EAM (force field) run on tetragonal Pd8Ag (I4/mmm) finished: lowest optical phonon at the zone centre (negative if imaginary) = 104.9 cm⁻¹
PBEsol run on Pb2SnSTe2 (P-3m1) finished: lowest optical phonon at the zone centre (negative if imaginary) = 39.85 cm⁻¹
PBEsol run on monoclinic TaAu5 (C2/m) finished: lowest optical phonon at the zone centre (negative if imaginary) = 41.57 cm⁻¹
PET-OMat-S (machine-learned potential) run on tetragonal HfCo2Al5 (I4/mmm) finished: lowest optical phonon at the zone centre (negative if imaginary) = 130.7 cm⁻¹
MACE-MPA-0 (machine-learned potential) run on tetragonal ordered Ba0.5Ca0.5Au (P4/mmm) finished: lowest optical phonon at the zone centre (negative if imaginary) = 47.46 cm⁻¹
PET-OMat-S (machine-learned potential) run on tetragonal Zr4FeAg (P4/mcc) finished: lowest optical phonon at the zone centre (negative if imaginary) = 77.84 cm⁻¹
SevenNet-0 (machine-learned potential) run on MoNi2 (Cmcm) finished: lowest optical phonon at the zone centre (negative if imaginary) = 109.1 cm⁻¹
PET-MAD-S 1.6+D3(BJ) (machine-learned potential) run on monoclinic ordered Mg0.25Cd0.75S0.5Te0.5 (Cm) finished: lowest optical phonon at the zone centre (negative if imaginary) = 26.74 cm⁻¹
PBEsol run on Zn3S2Te (P63mc) finished: lowest optical phonon at the zone centre (negative if imaginary) = 28.91 cm⁻¹
PBEsol run on monoclinic Pd5Au (C2/m) finished: lowest optical phonon at the zone centre (negative if imaginary) = 98.18 cm⁻¹
EAM (force field) run on tetragonal Zr3Ag5 (P4/mmm) (remark: doubtful: it relaxed to a cell whose proportions differ from the given one's by over 8%) finished: lowest optical phonon at the zone centre (negative if imaginary) = 60.62 cm⁻¹
PET-OMat-S (machine-learned potential) run on tetragonal CaPdAuGa2 (P4/nmm) finished: lowest optical phonon at the zone centre (negative if imaginary) = 45.82 cm⁻¹